{"formula": "cubic K3SF", "sg": "Pm-3m", "xc": "SCAN", "volume [Å³/atom]": 24.8}